First-principles data

GdCoGe3 (I4mm) was studied in HISS, where its density of states within about 0.2 eV of the Fermi level equals 0.223 states/eV per atom, its spin polarisation near the Fermi level equals -3.41 % and its largest spin moment on one atom equals 7.099 μB.
CoSn (C2/m) was studied in PBEsol, where its density of states within about 0.2 eV of the Fermi level equals 0.765 states/eV per atom, its shear modulus (Hill average) equals 71.87 GPa, its Young's modulus (Hill average) equals 183.6 GPa, its Poisson's ratio (Hill average) equals 0.277, its longitudinal speed of sound in a polycrystal equals 5.006 km/s and its transverse speed of sound in a polycrystal equals 2.780 km/s.